DFT results

Q: What does r²SCAN+SOC give for Ag5SnSb (P4/mmm)?
A: The electronic density of states near the Fermi level (within about 0.2 eV) is 0.284 states/eV per atom.

Task: estimate the vdW-DF-C09 result for SnZnPb2Te4 (No. 160).
Answer: electronic density of states near the Fermi level (within about 0.2 eV) 0.105 states/eV per atom